Calculated properties

- trigonal Li2AcRhH8 (lithium actinium rhodium hydride) (space group P-3m1, trigonal): r2SCAN meta-GGA computed E_g^dir 2.73 eV, computed electronic band gap E_g with SOC included 2.36 eV
- trigonal LaMo(PO4)2 (space group P-3m1, trigonal): r²SCAN+U ⟨μ_spin(Mo)⟩ including induced moments 3 μB
- monoclinic MgCoF5 (magnesium cobalt fluoride) (space group P21/c, monoclinic): r²SCAN+U Co NQCC (absolute value) 208 MHz, highest nuclear quadrupole resonance frequency of cobalt 43.0 MHz
- tetragonal Cu-Ag-Zn compound CuAgZn2 (space group I-4m2, tetragonal): r2SCAN meta-GGA interband imaginary permittivity ε″ at 3 eV 11, interband imaginary permittivity ε″ at 5 eV 3.7